Crystal & System & Functional & Remark & Thermochemical reaction threshold ΔE(0 K) [eV] \\
\hline
the gas-phase dissociative ionization e⁻ + RuOCl4 → RuCl4⁺ + O + 2 e⁻ & - & B2GP-PLYP-D3(BJ)//ωB97X-D3(BJ) & not checked against measurements & 13.19 \\
gas-phase negative ion formation via e⁻ + SiH$_2$(NSi$_2$H$_6$) → SiH(NSi$_2$H$_6$) + H⁻ & - & r2SCAN-D4//ωB97X-D3(BJ) & not checked against measurements & 1.87 \\
gas-phase dissociative electron attachment e⁻ + Ir(acac)(cod) → Ir(cod)⁻ + acac & acac: acetylacetonato, cod: 1,5-cyclooctadiene & ωB97M-V//ωB97X-D3(BJ) & not checked against measurements & 4.76 \\
gas-phase electron-impact dissociative ionization CoH$_2$F + e⁻ → F⁺ + CoH$_2$ + 2e⁻ & - & CCSD(T)//ωB97X-D3(BJ) & not checked against measurements; a large triples correction; a ground state's spin is unsure; a species has a lower, rearranged form & 20.92 \\
gas-phase dissociative ionization e⁻ + AlMe2(SMe) → AlMe2⁺ + SMe + 2 e⁻ & - & CCSD(T)//ωB97X-D3(BJ) & not checked against measurements & 10.15 \\
the gas-phase dissociative ionization e⁻ + Mo(OH)3 → Mo(OH)2 + OH⁺ + 2 e⁻ & - & B2GP-PLYP-D3(BJ)//ωB97X-D3(BJ) & not checked against measurements & 17.40 \\
gas-phase dissociative electron attachment e⁻ + ZnEt(NiPr2) → Zn(NiPr2)⁻ + C2H5 & - & r2SCAN-D4//ωB97X-D3(BJ) & not checked against measurements & 1.54 \\
gas-phase dissociative electron attachment e⁻ + SiBr(OMe)2 → SiBr(OMe)⁻ + OCH3 & - & r2SCAN-D4//ωB97X-D3(BJ) & not checked against measurements & 2.20 \\